Simulation summary

formula  space group  case  method  work function Φ [eV]
Pd2 Sb1 Sr2 (11-1) surface  #15  -  r2SCAN  2.97
ScCd3  P63/mmc  (0001) surface  r2SCAN+rVV10  4.03
Hf4Co2In3Ga2  P2/m  (10-1) surface  r2SCAN  4.69
In1 Pd1 Zn1 (130) surface  #63  -  r2SCAN  4.22